CuScSe2 (C2/m) by r2SCAN meta-GGA => magnetic moment 0.00 μ_B/atom
CsTaWO6 (P41) by r2SCAN meta-GGA => magnetic moment 0.00 μ_B/atom
cubic InHg2Li (Fm-3m, No. 225) by DFT-LDA => magnetic moment 0.00 μ_B/atom
hexagonal LaBaTlBr6 (P-6, No. 174) by r2SCAN+rVV10 => magnetic moment 0.00 μ_B/atom
SrNpN3 (Pm-3m) by r2SCAN meta-GGA => magnetic moment 0.00 μ_B/atom
tetragonal Al5Ni (I4/mcm, No. 140) by r2SCAN meta-GGA => magnetic moment 0.00 μ_B/atom
YGa3 (Pm-3m) by r2SCAN+rVV10 => magnetic moment 0.00 μ_B/atom
orthorhombic TiNaCsO3 (Cmcm, No. 63) by r2SCAN meta-GGA => magnetic moment 0.00 μ_B/atom
monoclinic MoAlO4 (C2/m, No. 12) by DFT-LDA => magnetic moment 0.00 μ_B/atom
tetragonal CrBaH4 (P4/mmm, No. 123) by r2SCAN meta-GGA => magnetic moment 0.58 μ_B/atom
Li3PO4 (Pnma) by r2SCAN meta-GGA => magnetic moment 0.00 μ_B/atom
monoclinic Be2RbF5 (C2, No. 5) by r2SCAN meta-GGA => magnetic moment 0.00 μ_B/atom
GeSi (P-6m2) by r2SCAN meta-GGA => magnetic moment 0.00 μ_B/atom
rhombohedral Sn2S3 (R-3, No. 148) by r2SCAN+rVV10 => magnetic moment 0.00 μ_B/atom
trigonal Li6NS (P-3m1, No. 164) by r2SCAN meta-GGA (remark: the magnetic order is undecided) => magnetic moment 0.04 μ_B/atom
MgGeO3 (Pbca) by r2SCAN meta-GGA => magnetic moment 0.00 μ_B/atom